Simulation summary

Formula  Case  Method  Remark  Result
a-In-Ga-O (cation ratio In:Ga = 1:5)  Ga atom (bonded to 4 O; 3.06 Å from the defect) at an O vacancy holding one H (charge -1; as H on metal; the missing O was bonded to 1 In and 2 Ga; nearest metals Ga at 1.7 Å, In at 1.8 Å, Ga at 2.2 Å, Ga at 3.2 Å and Ga at 3.3 Å)  r2SCAN meta-GGA  such values missed their lab check; a learned potential made the glass; metals trap two of the electrons, and in HSE06 such forms are almost never as stable as charge +1  gallium-71 quadrupolar coupling C_Q -8.3 MHz; asymmetry parameter η of the electric field gradient tensor 0.13
amorphous In-Ga oxide (In:Ga = 1:2)  Ga atom (with a share of the trapped electrons; neighbours O at 1.85, 1.86 and 2.00 Å; nearest metal In at 2.79 Å; 1.47 Å from the defect) at an O vacancy (charge 0; the missing O was bonded to 2 In and 1 Ga; nearest metals Ga at 1.5 Å, In at 1.8 Å, In at 2.3 Å, Ga at 3.4 Å and Ga at 3.4 Å)  LAK on r2SCAN geometries  such values missed their lab check; a learned potential made the glass  gallium-71 quadrupolar coupling C_Q 20.3 MHz; asymmetry parameter η of the electric field gradient tensor 0.55
amorphous multicomponent oxide with In, Ga and Zn cations in a mole ratio of 1:4:1  Ga atom (bonded to 5 O; 2.78 Å from the defect) at interstitial H (charge +1; as a hydroxyl; nearest metals Ga at 2.4 Å, Ga at 2.4 Å, Zn at 2.4 Å, Ga at 2.8 Å and Zn at 3.1 Å)  r2SCAN meta-GGA  such values missed their lab check; a learned potential made the glass; the sign means little, as η is near 1  gallium-71 quadrupolar coupling C_Q -10.4 MHz; asymmetry parameter η of the electric field gradient tensor 0.92
a-Ga-Zn-O (cation ratio Ga:Zn = 1:1)  Ga atom (bonded to 4 O; 3.32 Å from the defect) at an O vacancy with one H 2.5 Å away (charge -1; as H on metal; the missing O was bonded to 1 Ga and 2 Zn; the metals nearest to the vacant site are Ga at 1.6 Å, Zn at 1.7 Å, Zn at 2.2 Å, Ga at 2.9 Å and Ga at 3.3 Å)  LAK on r2SCAN geometries  such values missed their lab check; a learned potential made the glass; metals trap two of the electrons  gallium-71 quadrupolar coupling C_Q -13.2 MHz
amorphous Ga-Zn oxide (Ga:Zn = 1:2)  Ga atom (bonded to 4 O; 3.42 Å from the defect) at an O vacancy holding one H (charge +1; as H on metal; the missing O was bonded to 4 Zn; nearest metals Zn at 1.7 Å, Zn at 1.9 Å, Zn at 2.1 Å, Zn at 2.4 Å and Zn at 3.4 Å)  r2SCAN meta-GGA  such values missed their lab check; a learned potential made the glass; the sign means little, as η is near 1  gallium-71 quadrupolar coupling C_Q 11.6 MHz; asymmetry parameter η of the electric field gradient tensor 0.90
a-Ga-Zn-O (cation ratio Ga:Zn = 5:1)  Ga atom (bonded to 5 O; to 6 O without the defect; 2.44 Å from the defect) at an O vacancy with one H 4.0 Å away (charge +1; as H on metal; the missing O was bonded to 3 Ga; the metals nearest to the vacant site are Ga at 1.7 Å, Ga at 2.1 Å, Ga at 2.4 Å, Ga at 3.0 Å and Ga at 3.4 Å)  r2SCAN meta-GGA  such values missed their lab check; a learned potential made the glass; includes a lasting rearrangement of the glass  gallium-71 quadrupolar coupling C_Q 12.7 MHz; asymmetry parameter η of the electric field gradient tensor 0.74
a-Ga-Zn-O (cation ratio Ga:Zn = 2:1)  Ga atom (bonded to 4 O; 3.27 Å from the defect) at interstitial H (charge -1; as H on metal; nearest metals Ga at 1.6 Å, Ga at 2.7 Å, Zn at 3.0 Å, Zn at 3.0 Å and Ga at 3.1 Å)  HSE06 on r2SCAN geometries  such values missed their lab check; a learned potential made the glass; usually not the lowest form at this charge  gallium-71 quadrupolar coupling C_Q 13.6 MHz
amorphous Ga<sub>2</sub>O<sub>3</sub> (a-Ga<sub>2</sub>O<sub>3</sub>)  Ga atom (bonded to 5 O; 3.88 Å from the defect) at an O vacancy holding one H (charge +1; as H on metal; the missing O was bonded to 3 Ga; nearest metals Ga at 1.6 Å, Ga at 2.8 Å, Ga at 3.0 Å, Ga at 3.1 Å and Ga at 3.3 Å)  r2SCAN meta-GGA  such values missed their lab check; a learned potential made the glass  gallium-71 quadrupolar coupling C_Q -7.4 MHz; asymmetry parameter η of the electric field gradient tensor 0.44